DFT (PBE) predicts that trigonal LiCaCrF6 in P-31c (no spin) (remark: doubtful: it includes the strain energy of another functional's geometry) has an energy referenced to the state obtained from a ferromagnetic (FM) initial guess of 2313 meV per Cr atom.

vdW-DF-cx predicts that monoclinic CrTaTe4 in P2/m (no spin) (remark: doubtful: it includes the strain energy of another functional's geometry) has an energy referenced to the state obtained from a ferromagnetic (FM) initial guess of 580.1 meV per Cr atom.

AM05 gives rhombohedral Cr2CN in R-3m (spins alternating (0001) planes) (remark: doubtful: it includes the strain energy of another functional's geometry) an energy referenced to the state obtained from a ferromagnetic (FM) initial guess of 47.64 meV per Cr atom.

vdW-DF2 predicts that monoclinic dichromium pentafluoride in C2/c (no spin) has an energy referenced to the state obtained from a ferromagnetic (FM) initial guess of 1909 meV per Cr atom.

revPBE predicts that zincochromite (zinc chromite) (no spin) (remark: doubtful: it includes the strain energy of another functional's geometry) has an energy referenced to the state obtained from a ferromagnetic (FM) initial guess of 1615 meV per Cr atom.

PBEsol+U gives BaCaCr2O6 in P4/mmm (spins alternating (001) planes) (remark: doubtful: it includes the strain energy of another functional's geometry) an energy referenced to the state obtained from a ferromagnetic (FM) initial guess of -1.79 meV per Cr atom.

r²SCAN+rVV10 predicts that CaCrCl5 in C2/c (no spin) (remark: doubtful: it includes the strain energy of another functional's geometry) has an energy referenced to the state obtained from a ferromagnetic (FM) initial guess of 2643 meV per Cr atom.

DFT (PBE) gives rhombohedral Hf2NbCr2C5 in R3m (no spin) (remark: doubtful) an energy referenced to the state obtained from a ferromagnetic (FM) initial guess of 111.2 meV per Cr atom.

PBE+U predicts that tetragonal chromium(III) tantalate in I4_1md (no spin) (remark: doubtful: it includes the strain energy of another functional's geometry) has an energy referenced to the state obtained from a ferromagnetic (FM) initial guess of 3796 meV per Cr atom.

DFT (PBE) gives rhombohedral CaCr4S8 in R-3m (spins alternating (10-10) planes) (remark: doubtful: it includes the strain energy of another functional's geometry) an energy referenced to the state obtained from a ferromagnetic (FM) initial guess of -6.51 meV per Cr atom.

DFT (PBE) gives orthorhombic chromium(IV) oxide in Pnma (spins alternating (010) planes) (remark: doubtful: it includes the strain energy of another functional's geometry) an energy referenced to the state obtained from a ferromagnetic (FM) initial guess of 219.0 meV per Cr atom.

DFT (PBEsol) predicts that MgCr4O8 in F-43m (no spin) (remark: doubtful: it includes the strain energy of another functional's geometry) has an energy referenced to the state obtained from a ferromagnetic (FM) initial guess of 507.6 meV per Cr atom.

r2SCAN meta-GGA predicts that orthorhombic CrTaNbC3 in Amm2 (no spin) (remark: doubtful: it includes the strain energy of another functional's geometry) has an energy referenced to the state obtained from a ferromagnetic (FM) initial guess of 842.5 meV per Cr atom.

SCAN gives NiAs-type chromium monoantimonide in P6_3/mmc (spins alternating (0001) planes) (remark: doubtful: it includes the strain energy of another functional's geometry) an energy referenced to the state obtained from a ferromagnetic (FM) initial guess of -120.2 meV per Cr atom.

revTPSS predicts that CuAl2-type chromium diantimonide in I4/mcm (no spin) (remark: doubtful: it includes the strain energy of another functional's geometry) has an energy referenced to the state obtained from a ferromagnetic (FM) initial guess of 226.3 meV per Cr atom.

AM05 gives orthorhombic yttrium orthochromite (spins alternating (001) planes) (remark: doubtful: it includes the strain energy of another functional's geometry) an energy referenced to the state obtained from a ferromagnetic (FM) initial guess of -35.40 meV per Cr atom.